DFT-PBEsol run on hexagonal PtSn finished: DOS within ~0.4 eV of EF = 0.370 states/eV per atom
optB86b-vdW run on 1T-NbSe₂ finished: DOS within ~0.4 eV of EF = 0.550 states/eV per atom